Simulation summary

According to r2SCAN, the sulfur-cadmium pair (S(P)–Cd(Ga)) in gallium phosphide (charge 0, atom: P with 3 Ga at 2.32 to 2.33 Å and 1 Cd at 2.48 Å, 2.5 Å from the defect) has a ground-state q_Bader(P) of -0.80 e and a P Bader charge variation ΔQ with respect to the perfect lattice of 0.00 e.
According to r2SCAN on r2SCAN+rVV10 geometries, a P atom (bonded to 3 Cl, and to Rh of the surface) of intact adsorbed PCl3 on Rh(111) (clean surface) (1.01 nm⁻² coverage) (remark: at best metastable, as a reacted form is lower) has a ground-state partial charge on P from Bader analysis of 1.54 e, a final-state partial charge on P from Bader analysis, including the charge of the core hole of 0.65 e and an increase in the adsorbate's Bader electron population with the core hole (an overestimate of the charge transfer) of 1.16.
According to r2SCAN, P_i in amorphous Ru₅₀Zr₅₀ (seeded in the largest open-volume sites and relaxed, site-averaged) (remark: a learned potential made the glass) has a P Bader charge in the transition state for the lowest-barrier migration hop of -1.23 e, a Bader atomic volume of P at the saddle point of the lowest-barrier jump of 19.2 Å3, a local moment on the P atom at the top of the lowest migration barrier of 0 Bohr magnetons and a d_NN(P) at the saddle point of the lowest-barrier hop of 2.29 Å.
According to r2SCAN on r2SCAN+rVV10 geometries, a surface P atom (bonded to 2 F and N of the adsorbate; 0.8 Å above the adsorbate-free surface's top heavy atom) beside reacted NF3 (split into N (on In and P), 2 × F (on P) and F (on In)) on bare InP(110) (coverage 0.68 per nm²) (remark: other products may be lower) has a ground-state partial charge on P from Bader analysis of 2.25 e and a final-state partial charge on P from Bader analysis, including the charge of the core hole of 2.04 e.
At the r2SCAN level, P at a vacancy trap on the Zr sublattice of zirconium nitride (space group Fm3̄m) (P at a site neighboring 1 N) shows a P Bader charge of -0.01 e and a P Bader volume of 15.8 Å3.
According to r2SCAN on r2SCAN+rVV10 geometries, a P atom (in a molecule with no bond to the surface; bonded to 3 O and C) of intact adsorbed BuPO3H2 on α-cristobalite SiO2(101) with 2.4 OSiMe3 and 2.4 OH per nm² (coverage 0.61 per nm²) (remark: one of several forms of this termination) has a ground-state partial charge on P from Bader analysis of 3.50 e, a final-state partial charge on P from Bader analysis, including the charge of the core hole of 2.79 e and an increase in the adsorbate's Bader electron population with the core hole (an overestimate of the charge transfer) of 0.11.